Simulation summary

| formula | symmetry | system | functional | remark | result | lab value |
|---|---|---|---|---|---|---|
| tetragonal In₂Mg₉Sn | P4/mmm, tetragonal | neutral magnesium vacancy (V(Mg)) (site 4 of 4), 24-atom supercell | DFT (LDA) | - | near-Fermi-level density of states (DOS, window half-width ≈ 0.4 eV) 0.407 states/eV per atom | - |
| RuNbO4 | P-421m | (100) surface, 4.8 Å film | r2SCAN+D3(BJ) | - | work function Φ 5.9 eV | - |
| tetragonal GeS₂ | I4̄2d, tetragonal | - | hybrid DFT (HSE06) | - | theoretical maximum bandgap in the neighbourhood of the Fermi energy 3.790 eV; theoretical E_gap (HOMO-LUMO) 3.790 eV | GeS2 (amorphous): optical gap = 3.15 eV |
| hexagonal Be₃N₂(101̄0) surface | P6₃/mmc, hexagonal | d_slab = 4.9 Å | DFT (r2SCAN) | - | valence band maximum below the vacuum level 5.2 eV | - |
| Fe3Co2 | I4/mmm | (001) surface, 21.1 Å film | DFT (PBEsol) | - | avg. NN distance rNN 2.414 Å; slab thickness between the outermost nuclei 19.60 Å; shortest interatomic contact 2.389 Å | - |
| La6Ge3I5 | P-1 | Te substituting for I (site 2 of 3), 1 in 10 | rev-vdW-DF2 | - | near-Fermi-level density of states (DOS, window half-width ≈ 0.4 eV) 0.263 states/eV per atom | - |
| Cr2Rh3Zn | P4/mmm | (101) surface, 8.5 Å film | hybrid DFT (HSE06) | - | theoretical band-gap energy 0.0 eV | - |
| cubic BNbO₄ | F4̄3m, cubic | - | vdW-DF2 | - | effective mass of electrons 0.65 m_e | - |
| orthorhombic Ge₄NiRu | Fmmm, orthorhombic | neutral germanium vacancy (V(Ge)), relative to the pure elements, supercell of 24 atoms | hybrid DFT (HSE06) | doubtful: it includes the strain energy of another functional's geometry | defect formation energy 1.3 eV | - |
| rhombohedral La₂RuSi | R3m, rhombohedral | neutral ruthenium interstitial (Ruᵢ), 28-atom supercell | r2SCAN+SOC | doubtful: the average over energy may be far from the value at the Fermi level itself, and can even change the other way | near-Fermi-level density of states (DOS, window half-width ≈ 0.4 eV) 0.914 states/eV per atom | - |
| monoclinic BiIn₄La₃O₁₂ | Pm, monoclinic | - | DFT (LDA) | - | ΔE_mix vs. Pnma LaInO₃ and Pnma BiInO₃ 1.623 meV per atom | - |
| tetragonal BiOS(100) surface | I4/mmm, tetragonal | d_slab = 3.9 Å | hybrid DFT (HSE06) | - | theoretical band-gap energy 2.5 eV | - |